Calculated properties

* AlSn₂TaO₆ [P-31c, No. 163]: HSE06 calculated minimum direct band gap 4.08 eV, calculated Eg (with SOC) 3.44 eV, theoretical density 5.13 g/cm3, signed distance to the hull of all other phases (positive above) 34 meV atom⁻¹
* SnTa2O6 [P-31m]: HSE06 ΔEf -2.5 eV atom⁻¹
* weberite-type La3TaO7 [Cmcm]: DD-RSH-CAM with spin-orbit coupling calculated VBM–CBM gap 6.1 eV; vs measured: band gap = 4.6 eV (orthorhombic weberite)
* PdSbPo [P213]: PBE with spin-orbit coupling mean PBE spin splitting at EF 94 meV
* Cs₃BeH₅ [I4/mcm, No. 140]: HSE06 calculated VBM–CBM gap 3.7 eV
* K₅AuAs₂ [P6₃/mmc, No. 194]: HSE06 calculated minimum direct band gap 1.10 eV
* Pb₂SI₂ [R-3m, No. 166]: r2SCAN+rVV10 magnetic moment 0.0 μB per atom
* Ca₂RhAl [R3m, No. 160]: r2SCAN atomic volume 29 Å^3/atom
* Ba₇HfSn₆O₂₁ [R-3m, No. 166]: HSE06 ΔEf -2.4 eV atom⁻¹
* Rh₄Sn₇ [I4mm, No. 107]: r2SCAN root-mean-square band velocity at EF 5.27 10⁵ m/s
* Ca5Ag2Cd [I4/mcm]: r2SCAN ΔEf -0.3 eV atom⁻¹
* ScCuSn [P63mc]: r2SCAN modulus of rigidity (G) 62 GPa, E-modulus 152 GPa